Q: What does r2SCAN meta-GGA give for ordered Hf$_{0.5}$Zr$_{0.5}$CoH$_3$ [#38]?
A: The free-carrier plasma frequency is 2.31 eV, the root mean square (RMS) electron velocity on the Fermi surface is 2.47 ×10⁵ m/s, the resistivity–mean free path product (ρλ) is 24.7 ×10⁻¹⁶ Ω m², the minimum plasma frequency is 1.62 eV, the largest principal plasma frequency is 2.62 eV and the ρλ product along the best axis is 19.4 ×10⁻¹⁶ Ω m².